Compound, Symmetry, Functional, Volume per atom [Å3/atom]
Co1 Ni2 Si4 V2, I4mm, r²SCAN, 13.2